Computed values

With ωB97X-D3(BJ), we obtain for the bimolecular gas-phase abstraction step GeH3 + ScCl3 → GeH3Cl + ScCl2 a Hirshfeld charge on the Sc in the first product of 0.66 e, a Ge-Cl distance (new bond in the second product) of 2.15 Å, a Ge-Cl Mayer bond order (new bond in the second product) of 1.01 and a Hirshfeld charge on the Ge in the second product of 0.33 e.